Computed values

When a Cu contact on AlN (0001) is calculated with r²SCAN with HSE06 band edges (remark: this method failed its lab check), the n-type SBH is 2.54 eV and the p-type SBH is 3.07 eV.
When ZrAg on AlN(10-10) is calculated with r²SCAN with HSE06 band edges (remark: this method failed its lab check), the n-type SBH is 2.28 eV and the p-type SBH is 3.33 eV.
We ran r²SCAN with HSE06 band edges on a PtTe$_2$ contact on Si (110) (remark: this method failed its lab check) and found that its n-type SBH is 0.61 eV and its p-type SBH is 0.51 eV.
We ran r²SCAN+rVV10 with HSE06 band edges on a ZrN (100)/ScAlN$_2$ (010) [wurtzite (10-10)] stack (remark: this method failed a lab check: a barrier's change between two metals on one substrate) and found that its n-type SBH is 1.52 eV and its p-type SBH is 2.69 eV.
When CuAu(101) on MgGa2O4(001) (spinel structure) is calculated with r²SCAN+rVV10 with HSE06 band edges, the n-type SBH is 2.22 eV.
We ran r²SCAN+rVV10 with HSE06 band edges on a Pt (111) contact to ML GeSe (remark: the sheet didn't stay whole; this method failed a lab check: a barrier's change between two contacts, against spectra) and found that its n-type SBH is 1.156 eV and its p-type SBH is 0.714 eV.
When a Ni$_3$Sn$_4$ (001)/ZrS$_3$ (001) stack is calculated with r²SCAN+rVV10 with HSE06 band edges (remark: this method failed a lab check: a barrier's change between two metals on one substrate), the n-type SBH is 0.33 eV and the p-type SBH is 1.63 eV.
When a Hf$_3$Rh$_5$ contact on GaN (0001) is calculated with r²SCAN with HSE06 band edges (remark: this method failed its lab check), the n-type SBH is 0.64 eV and the p-type SBH is 2.51 eV.